{"formula": "Co", "sg": "Fm-3m", "case": "spins alternating (111) planes", "xc": "PBE", "magnetic moment [μB/atom]": 0.00, "experiment": "Co (fcc, Fm-3m): saturation moment per atom = 1.7 μB (approximate value)"}
{"formula": "Ba2AlTaO6", "sg": "Fm-3m", "case": "started as R-3", "xc": "RPBE", "volume [Å³/atom]": 13.3}
{"formula": "monoclinic BiSb3Se4Te2", "sg": "Pm, No. 6", "case": "(001)-plane biaxial strain: +1.5%", "xc": "PBE+D3", "volume [Å³/atom]": 30.4}
{"formula": "monoclinic Sn5Si7", "sg": "Cm, No. 8", "case": "(001)-plane biaxial strain: +2%", "xc": "r²SCAN", "remark": "doubtful: the gap is so narrow that the bands may be crossed or inverted", "theoretical smallest direct gap [eV]": 0.050}
{"formula": "TiMoCN", "sg": "Cm", "case": "-2.4% biaxial strain in the (001) plane", "xc": "PBEsol", "longest distance from C to its first shell of neighbours [Å]": 2.125, "strain normal to the (001) plane [%]": 1.344}
{"formula": "tetragonal Ba2ZrTiO6", "sg": "P4/mmm, No. 123", "case": "-1.5% [110] uniaxial strain", "xc": "PBEsol", "energy relative to the unstrained cell [meV/atom]": 2.642, "uniaxial stress, positive in tension [GPa]": -3.946}
{"formula": "GaAlB2N4", "sg": "Amm2", "case": "+2% uniaxial strain along [100]", "xc": "r²SCAN", "electron effective mass [m_e]": 0.59}
{"formula": "tetragonal HfZr3O8", "sg": "P-42m, No. 111", "case": "(110)-plane biaxial strain: -2%", "xc": "HSE06", "theoretical band gap [eV]": 5.73}
{"formula": "trigonal GaAlN2", "sg": "P3m1, No. 156", "case": "(0001)-plane biaxial strain: -3.6%", "xc": "LAK", "hole mass (harmonic mean over directions) [m_e]": 0.734}
{"formula": "tetragonal InAgTi2O6", "sg": "I-42m, No. 121", "xc": "MS2", "hole mass (harmonic mean over directions) [m_e]": 2.160}
{"formula": "tetragonal Ba2BiNbO6", "sg": "P4/mmm, No. 123", "case": "at 4 gigapascals", "xc": "PET-OMAD-S (machine-learned potential)", "volume [Å³/atom]": 15.1}
{"formula": "monoclinic Al3B5N8", "sg": "Cm, No. 8", "case": "-2% [100] uniaxial strain", "xc": "PBEsol+D3(BJ)", "electron effective mass [m_e]": 0.40}
{"formula": "tetragonal AuZn2", "sg": "I4/mmm, No. 139", "case": "+1.5% [110] uniaxial strain", "xc": "PBE", "density of states within about 0.2 eV of the Fermi level [states/eV per atom]": 0.264, "mean Fermi velocity [10⁵ m/s]": 11.97}
{"formula": "tetragonal PbSrZr2O6", "sg": "P4/mmm, No. 123", "case": "at 6 gigapascals", "xc": "PET-OMat-S (machine-learned potential)", "volume [Å³/atom]": 14.1}
{"formula": "tetragonal GeSi5N8", "sg": "I-4, No. 82", "case": "(110)-plane biaxial strain: -1%", "xc": "PBEsol", "remark": "doubtful", "hole mass (harmonic mean over directions) [m_e]": 1.327}
{"formula": "monoclinic GaSc2BN4", "sg": "Pm, No. 6", "xc": "PET-MAD-S 1.6 (machine-learned potential)", "volume [Å³/atom]": 11.6}